With r²SCAN, we obtain for MnTi₂O₄ spinel a contrast of the reflectance between polarisations at 555 nm of 0 points.

Calculations on orthorhombic MgSiN₂ [Pmc2₁] with r²SCAN yield a largest coupling of a longitudinal thickness vibration of 6.6 %, a largest longitudinal piezoelectric strain coefficient of 5.8 pC/N, a largest longitudinal piezoelectric stress coefficient of 1.40 C/m², a largest transverse coefficient e31,f of a clamped film of 1.32 C/m², a largest longitudinal piezoelectric voltage coefficient of 62.9 mV m/N and a largest harvesting figure e31,f²/ε of 20.3 GPa.

Calculations on tetragonal V₂H(111) [P4₂/mnm] with r²SCAN yield a surface energy of 1.8 J/m2.

Calculations on zincblende GeC [F-43m] (carriers: both) with PBEsol, with HSE06's band energies yield an ambipolar mobility of 537 cm²/(V s).

Calculations on Hg2NbSbO6 [C2] with r²SCAN yield a theoretical Kane energy of the transition across the least direct gap of 1.05 eV.

With r²SCAN, we obtain for hexagonal AlN [P6₁22] a net magnetic moment of 0.0 μB/atom.

With Boltzmann equation in r2SCAN, we obtain for triclinic Os₃GaAlSi₃ [P-1] (temperature: 300) a mean lattice thermal conductivity in r2SCAN at 300 K of 8.17 W/(m K), a lattice thermal conductivity in its worst direction at 300 K by the Boltzmann equation in r2SCAN of 7.52 W/(m K), a ratio of the best direction's lattice thermal conductivity to the worst's at 300 K by the Boltzmann equation in r2SCAN of 1.19, a mean width of the phonons, as a share of their frequency, in r2SCAN at 300 K of 1.1 % and a share of the lattice thermal conductivity that is tunnelling between modes at 300 K by the Boltzmann equation in r2SCAN of 2.91 %.

Calculations on Ba2AuAs [R-3m] with r2SCAN+rVV10 yield a lattice thermal conductivity along a at 300 K by the Boltzmann equation in r2SCAN of 1.46 W/(m K), a lattice thermal conductivity along b at 300 K by the Boltzmann equation in r2SCAN of 1.46 W/(m K), a lattice thermal conductivity along c at 300 K by the Boltzmann equation in r2SCAN of 1.27 W/(m K), a free path beyond which half of the heat is carried at 300 K by the Boltzmann equation in r2SCAN of 9.9 nm, a mean lattice thermal conductivity with one isotope of each element at 300 K by the Boltzmann equation in r2SCAN of 1.40 W/(m K) and a share of the heat-carrying phonons' scattering that is by four-phonon collisions at 300 K by the Boltzmann equation in r2SCAN of 9.0 %.